Calculated properties

According to r²SCAN+D4, Th2CI3 (#60) has a density of 6.59 g/cm³ and an energy above competing phases of 91 meV/atom.
At the HSE06+D3 level, CdSb4Te7 (P-3m1) shows a calculated least direct gap of 0.30 eV, a calculated band gap with spin-orbit coupling of 0.06 eV, a density of 6.94 g/cm³ and an energy above competing phases of 9 meV/atom.
According to r²SCAN+rVV10, ordered Ga0.5Al0.5N(11-20) surface (#156) has a surface energy of 2.43 J/m2.
According to DFT-r2SCAN, ordered Mg0.5Zn0.5S (#33) has a density of 3.03 g/cm³, an energy above competing phases of 21 meV/atom and a cohesive energy of 3.57 eV/atom.